Calculated properties

bixbyite lanthana, neutral La vacancy defect (site 1 of 2), in the lanthanum-rich limit, using a cell of 40 atoms; SevenNet-l3i5 (machine-learned potential); energy of formation: 12.2 eV
triclinic NaGa5S9 (space group P1), dopants on mutually distant sites; r²SCAN; a: 6.544 Å; b-axis length: 6.553 Å; unit-cell edge length c: 18.22 Å; minimum Na–Na separation: 6.157 Å
cubic Rb2PoBr6(111) surface (space group Fm-3m), 12.5 Å thin film; HSE; average nearest-neighbor distance: 2.974 Å; z_max − z_min of the slab's atomic positions: 9.552 Å; separation of the closest pair of atoms: 2.740 Å
ZnPS3, sheet; LDA; conduction band minimum below the vacuum level: 3.6 eV
CaC2-III (space group C2/m), N substituting for C (5-fold site), 1 in 16; r²SCAN; a: 7.251 Å; b-axis length: 3.803 Å; unit-cell edge length c: 7.261 Å; average nearest-neighbor distance at the doped site: 1.179 Å; change in cell volume per atom: -1.505 %
Hf5TiN6 (space group P2/m), neutral Hf vacancy (site 2 of 3), 24-atom cell, from the pure elements; GGA-PBEsol; energy of formation: 2.4 eV
orthorhombic WInO4(010) surface (space group Cmmm), 3.5 Å thin film; HSE; WF: 4.1 eV
GdNiAl (space group P-62m), (10-10) surface, 5.9 Å film; r²SCAN; computed energy band gap: 0.0 eV
monoclinic W2S3Te (space group C2/m), 2D form, 3-layer; r2SCAN+SOC (remark: doubtful); E_vac − E_VBM: 5.4 eV
monoclinic TaMoS2Se2 (space group P2/m), 2D form, 3-layer; r2SCAN+D3(BJ); cleaving energy: 0.5 J/m²
monoclinic CaIn2Te2S2 (space group C2); GAM (remark: doubtful: it includes the strain energy of another functional's geometry); mixing energy relative to CaIn2Te4 and CaIn2S4 in the I422 structure: 11.88 meV/atom
α-zinc orthovanadate, Bi incorporated on the vanadium sublattice, 1 of 4 replaced; r2SCAN+D3(BJ); substitution energy: 6.8 eV